tetragonal CdNiCl₄ in I4̄
functional: PBE+U
net magnetic moment: 0.33 μB/atom

orthorhombic Na₂CoGeO₄ in Pmn2₁, ε_biax = +1% in the (100) plane
functional: PBEsol
net magnetic moment: 0.38 μB/atom

trigonal FePt₂ in P3̄m1, lattice fixed to that of FeCo₂
functional: PBE
net magnetic moment: 0.95 μB/atom

orthorhombic Ru₇Co in Pmmm
functional: r²SCAN
net magnetic moment: 0.26 μB/atom